Computed values

the gas-phase reaction Ti(NMe2)3(OEt) → TiH(NMe2)3 + MeCHO | transition-state theory on ωB97M(2)//PBE0-D3(BJ) (remark: not checked against measurements; the saddle lies below the separated products) | common logarithm of the unimolecular rate coefficient in the high-pressure limit (s⁻¹), 200 °C -12.0 | common logarithm of the unimolecular rate coefficient in the high-pressure limit (s⁻¹), 300 °C -7.6 | common logarithm of the unimolecular rate coefficient in the high-pressure limit (s⁻¹), 400 °C -4.5
short-circuited Pt(001)/PbTiO₃(001)/Pt(001) capacitor with a tetragonal P4mm film, 17 cation planes thick, ending in TiO2, fcc Pt strained to fit the film, abrupt single-domain model, with Sn in place of all the outermost cations at its top interface, polarized away from the top interface | LDA on r²SCAN+rVV10 geometries (remark: the same calculation in HSE06 missed its lab check) | φBn at the interface where P points from the electrode into the film 0.62 eV | Schottky barrier for electrons ΦBn (P toward the contact) 0.30 eV | Φp (P pointing away from the interface) 1.03 eV | hole barrier Φh at the interface with positive bound polarization charge 1.34 eV